Task: estimate the PET-MAD, by classical dynamics result for Nb5Si3 in I4/mcm (element: Si, temperature: 1700, vacancies: 2) (remark: an upper limit).
Answer: log10 of the Si tracer diffusion coefficient (or its upper bound) at 1700 K with 2% Si vacancies, from MD with a universal interatomic potential -8.65 cm²/s